Computed values

FrCdCl3 (Pm-3m, No. 221), substitutional zinc impurity at the cadmium site, 1 out of 8 | DFT-r2SCAN | unit-cell parameter a: 5.257 Å | ⟨dNN⟩ (dopant site, 6-fold coordination): 2.523 Å | volume change per atom: -1.568 %
KTaO3 (Pm-3m, No. 221), substitutional cadmium impurity at the potassium site, 1 out of 8 | DFT-r2SCAN | unit-cell parameter a: 3.993 Å | ⟨dNN⟩ (dopant site, 12-fold coordination): 2.766 Å | volume change per atom: -0.182 %
SnGeSe4 (Pc) | DFT-HSE06 | unit-cell parameter a: 6.571 Å | b-axis length: 8.711 Å | c-axis length: 6.570 Å
tetragonal TlS (I4/mcm, No. 140) | DFT-r2SCAN | unit-cell parameter a: 7.871 Å | c-axis length: 6.897 Å [experimental value: a = 7.77, c = 6.79 Å (TlSe type, polycrystal, X-ray diffraction)]